Simulation summary

crystal & system & method & remark & isotropic hyperfine coupling constant of ¹⁷⁷Hf [MHz] & axial part (A∥ − A_iso)/2 of the ¹⁷⁷Hf hyperfine tensor [MHz] \\
\hline
monoclinic HfO₂ & hafnium–oxygen divacancy, charge -1, spin 1/2, on the O site with 3 Hf at a mean 2.08 Å, about C1 symmetry, nucleus: Hf with 7 O at 2.04 to 2.26 Å, 4.6 Å from the atom with the most spin & HSE06 hybrid DFT & this charge is never the stable one; the isotropic part lacks core polarization & 2.47 & 0.71 \\